formula, space group, method, formation enthalpy [eV atom⁻¹]
trigonal Cu3In2, P-3m1, r²SCAN, -0.01